r²SCAN on HSE06 geometries run on sinoite (Si2N2O), iron atom occupying a silicon lattice site (FeSi), charge 0, spin 2, about C1 symmetry, nucleus: Si with 1 O at 1.62 Å and 3 N at 1.71 to 1.73 Å, 2.98 Å from the atom with the most spin (remark: the isotropic part lacks core polarization) finished: isotropic part of the ²⁹Si hyperfine tensor = -5.14 MHz, ²⁹Si dipolar hyperfine coupling T (A∥ = a_iso + 2T) = -0.75 MHz
ωB97M-V//ωB97X-D3(BJ) run on loss of O⁻ from gaseous BOBr⁻ to give BBr (remark: not checked against measurements) finished: 0 K dissociation energy = 7.21 eV
PBEsol ΔSCF on r²SCAN+rVV10 geometries run on silicon (100) surface (2×1) whose dimers each carry one hydrogen atom and one OH group, with all the groups on the same side of the row, O atom (in Cl2MoO2; bonded to Mo) of reacted MoO2Cl2 (inserted into a surface Si-Si bond), coverage 0.85 per nm² (remark: its lab check passed, but had no case like this; other products may be lower; less sure, as electrons probably drifted into a level that the hole pulls down) finished: binding energy E_b of the oxygen 1s level with respect to the vacuum level of the surface without adsorbates (calibrated to one measured line) = 535.43 eV
r2SCAN run on cubic NaCl (Fm-3m) finished: Bader charge of Cl (on the site beside 6 Na) = -0.88 e, Bader charge of Na (on the site beside 6 Cl) = 0.88 e
B2GP-PLYP-D3(BJ)//ωB97X-D3(BJ) run on gas-phase fragmentation of Pt(O2CH) into atomic platinum and O2CH (remark: not checked against measurements; a ground state's spin is unsure) finished: BDE(0 K) = 3.14 eV
r²SCAN+rVV10 run on cluster of 6 Cu atoms on Cu(111), lowest form found, unreacted with the surface (remark: this method missed its lab check) finished: average adatom–adatom binding energy per atom of the cluster, isolated-adatom reference (positive = attractive) = 0.42 eV, energy required to detach a single atom from the cluster onto the bare surface as an isolated adatom = 0.67 eV, formation energy per atom with respect to bulk metal = 0.53 eV, per-atom atomization energy of the supported cluster, to free atoms and the bare surface = 3.61 eV, binding energy relative to separate adsorbed clusters of 4 and 2 atoms (positive if bound) = 1.07 eV, binding energy relative to separate adsorbed clusters of 3 and 3 atoms (positive if bound) = 1.17 eV
PBEsol + Boltzmann transport with a constant mean free path run on hexagonal LuRu3B2 (P6/mmm), r2SCAN structure (remark: the same calculation in r2SCAN missed its lab check) finished: weak-field ordinary Hall coefficient at 295 K with the magnetic field along the a axis = 0.396 ×10⁻¹⁰ m³/C, ordinary Hall resistivity per unit field ρ_H/B at 295 K for weak B along c (negative for electron-like conduction) = 1.32 ×10⁻¹⁰ m³/C, direction-averaged initial slope dρ_H/dB of the ordinary Hall resistivity at 295 K (negative if electron-like) = 0.703 ×10⁻¹⁰ m³/C
ωB97M-V with measured sublimation enthalpies run on reaction 6 MoOCl3(g) → Mo(s) + 4 MoOCl4(g) + MoO2Cl2(g) (remark: this method missed its lab check) finished: ΔH_rxn(298 K) = 0.81 eV